Simulation summary

When FePtGe2 (space group P21) (-1.2% biaxial strain in the (001) plane) is calculated with PBE, the lattice constant a is 4.733 Å, the lattice constant b is 4.653 Å, the lattice constant c is 5.420 Å, the density is 11.03 g/cm³, the mean distance to the nearest neighbour is 2.450 Å and the shortest distance from Fe to its first shell of neighbours is 2.427 Å.